Calculated properties

Cr segregant at the Σ11 (113)[1-10] STGB in fcc Ir, 0.86 nm² per solute atom; RPBE (remark: the same calculation in r2SCAN missed its lab check); lowest segregation energy, referenced to a substitutional site in bulk Ir (negative values favour segregation) -0.01 eV